## CdPb2O2Cl2 (C2/m, monoclinic)
r2SCAN+rVV10 results
mass density: 6.97 g/cm3
decomposition energy ΔEd (compound minus competing phases): -30 meV atom⁻¹
energy of cohesion: 3.67 eV atom⁻¹

## CoZrGe2 (Pbam, orthorhombic)
r²SCAN results
mass density: 7.94 g/cm3
decomposition energy ΔEd (compound minus competing phases): 17 meV atom⁻¹
energy of cohesion: 5.05 eV atom⁻¹
density of states at the Fermi level: 0.46 per eV per atom

## iridium monoboride (P-6m2, hexagonal)
r²SCAN results
mass density: 15.67 g/cm3
decomposition energy ΔEd (compound minus competing phases): 46 meV atom⁻¹
energy of cohesion: 6.87 eV atom⁻¹
density of states at the Fermi level: 0.41 per eV per atom

## Mn3CoB4 (Pm)
r²SCAN results
mass density: 6.79 g/cm3
decomposition energy ΔEd (compound minus competing phases): 38 meV atom⁻¹
energy of cohesion: 5.28 eV atom⁻¹
density of states at the Fermi level: 0.32 per eV per atom

## D022-Al3Mg
r²SCAN results
mass density: 2.53 g/cm3
decomposition energy ΔEd (compound minus competing phases): 27 meV atom⁻¹
energy of cohesion: 3.11 eV atom⁻¹
density of states at the Fermi level: 0.36 per eV per atom

## yttrium borate (Cmcm, orthorhombic)
r²SCAN results
mass density: 4.50 g/cm3
decomposition energy ΔEd (compound minus competing phases): -82 meV atom⁻¹
energy of cohesion: 7.14 eV atom⁻¹

## Ru4Cu3SrO12 (Im-3, cubic)
r²SCAN results
mass density: 7.04 g/cm3
decomposition energy ΔEd (compound minus competing phases): -1 meV atom⁻¹
energy of cohesion: 4.92 eV atom⁻¹
density of states at the Fermi level: 0.31 per eV per atom

## Ge2SeS (R3m, rhombohedral)
rev-vdW-DF2 results
mass density: 4.88 g/cm3
decomposition energy ΔEd (compound minus competing phases): 22 meV atom⁻¹